Computed values

Formula & System & Method & Remark & Result \\
\hline
amorphous oxide of In and Zn in the atomic ratio 1:2 & O atom (bonded to 4 Zn at 1.93 to 1.98 Å), defect-free, melt-quenched sample 3 & HSE06 on r²SCAN geometries & such values missed their lab check; a learned potential made the glass & oxygen-17 quadrupolar coupling C_Q -2.49 MHz \\
amorphous Ga-Zn oxide (Ga:Zn = 1:5) & O atom (bonded to 2 Ga and 1 Zn; 3.68 Å from the defect) at an O vacancy (charge +2; the missing O was bonded to 1 Ga and 3 Zn; nearest metals Zn at 2.2 Å, Zn at 2.4 Å, Zn at 2.8 Å, Ga at 2.9 Å and Ga at 3.1 Å) & HSE06 on r²SCAN geometries & such values missed their lab check; a learned potential made the glass; includes a lasting rearrangement of the glass & oxygen-17 quadrupolar coupling C_Q 5.64 MHz \\
amorphous In-Ga-Zn oxide (In:Ga:Zn = 2:1:2) & O atom (bonded to 2 In and 1 Ga at 1.83 to 2.22 Å), defect-free, quenched sample 5 & r²SCAN & such values missed their lab check; a learned potential made the glass & oxygen-17 quadrupolar coupling C_Q 4.85 MHz; asymmetry ηQ of the quadrupole coupling tensor 0.30 \\
amorphous phase of In-Ga-Zn-O with 5:1:6 cation stoichiometry & O atom (bonded to 2 In and 1 Zn; 2.97 Å from the defect) at an O vacancy (charge +2; the missing O was bonded to 2 In and 2 Zn; nearest metals Zn at 2.1 Å, In at 2.2 Å, In at 2.3 Å, Zn at 2.4 Å and Zn at 3.2 Å) & r²SCAN & such values missed their lab check; a learned potential made the glass & oxygen-17 quadrupolar coupling C_Q 4.78 MHz; asymmetry ηQ of the quadrupole coupling tensor 0.40 \\
amorphous phase of In-Ga-Zn-O with 3:1:1 cation stoichiometry & O atom (bonded to 3 In; 3.35 Å from the defect) at an O vacancy holding two H (charge +2; as one H on metal and a hydroxyl; the missing O was bonded to 3 In and 1 Zn; nearest metals In at 2.1 Å, In at 2.2 Å, Zn at 2.7 Å, In at 2.7 Å and Zn at 2.9 Å) & LAK on r²SCAN geometries & such values missed their lab check; a learned potential made the glass & oxygen-17 quadrupolar coupling C_Q 4.64 MHz \\
amorphous oxide of Ga and Zn in the atomic ratio 5:1 & O atom (bonded to 3 Ga; 3.17 Å from the defect) (the higher in coupling of 2 such) at an O vacancy (charge +2; the missing O was bonded to 3 Ga; nearest metals Ga at 1.9 Å, Ga at 2.8 Å, Ga at 2.9 Å, Ga at 3.1 Å and Ga at 3.6 Å) & LAK on r²SCAN geometries & such values missed their lab check; a learned potential made the glass; includes a lasting rearrangement of the glass & oxygen-17 quadrupolar coupling C_Q 6.04 MHz \\
amorphous phase of In-Ga-Zn-O with 3:2:1 cation stoichiometry & O atom (bonded to 1 In, 1 Ga and 1 Zn; 3.07 Å from the defect) at an O vacancy holding one H (charge +1; as H on metal; the missing O was bonded to 1 Ga and 3 Zn; nearest metals Ga at 1.8 Å, Zn at 2.1 Å, Zn at 2.4 Å, Zn at 2.5 Å and In at 3.2 Å) & HSE06 on r²SCAN geometries & such values missed their lab check; a learned potential made the glass & oxygen-17 quadrupolar coupling C_Q 3.82 MHz \\
amorphous oxide of In and Ga in the atomic ratio 1:2 & O atom (bonded to 1 In and 2 Ga; 2.85 Å from the defect) at an O vacancy (charge 0; the missing O was bonded to 2 In and 1 Ga; nearest metals In at 1.6 Å, Ga at 1.8 Å, In at 2.7 Å, Ga at 3.0 Å and Ga at 3.3 Å) & r²SCAN & such values missed their lab check; a learned potential made the glass & oxygen-17 quadrupolar coupling C_Q 5.80 MHz; asymmetry ηQ of the quadrupole coupling tensor 0.21 \\
amorphous In2O3 & O atom (bonded to 4 In at 2.11 to 2.26 Å) (the higher in coupling of 2 such), defect-free, melt-quenched sample 6 & HSE06 on r²SCAN geometries & such values missed their lab check; a learned potential made the glass & oxygen-17 quadrupolar coupling C_Q -0.97 MHz \\
amorphous oxide of Ga and Zn in the atomic ratio 1:1 & O atom (bonded to 2 Ga and 1 Zn; 3.17 Å from the defect) (the higher in coupling of 2 such) at an O vacancy (charge +2; the missing O was bonded to 2 Ga and 1 Zn; nearest metals Ga at 1.9 Å, Zn at 2.0 Å, Ga at 2.7 Å, Ga at 3.3 Å and Zn at 3.4 Å) & LAK on r²SCAN geometries & such values missed their lab check; a learned potential made the glass & oxygen-17 quadrupolar coupling C_Q 4.98 MHz \\
amorphous oxide of In and Zn in the atomic ratio 1:5 & O atom (bonded to 4 Zn; 2.97 Å from the defect) at an O vacancy holding one H (charge -1; as H on metal; the missing O was bonded to 1 In and 3 Zn; nearest metals Zn at 1.9 Å, Zn at 2.0 Å, Zn at 2.1 Å, In at 2.6 Å and Zn at 3.1 Å) & r²SCAN & such values missed their lab check; a learned potential made the glass; metals trap two of the electrons, and in HSE06 such forms are almost never as stable as charge +1 & oxygen-17 quadrupolar coupling C_Q -1.84 MHz; asymmetry ηQ of the quadrupole coupling tensor 0.47 \\
amorphous In-Zn oxide (In:Zn = 5:1) & O atom (bonded to 3 In at 2.10 to 2.15 Å), defect-free, quenched sample 7 & r²SCAN & such values missed their lab check; a learned potential made the glass & oxygen-17 quadrupolar coupling C_Q 2.73 MHz; asymmetry ηQ of the quadrupole coupling tensor 0.65 \\